Simulation summary

CdZn2S2Se (P63mc), (10-10) surface, 10.3 Å film by vdW-DF3-opt2 => VBM depth below vacuum 5.95 eV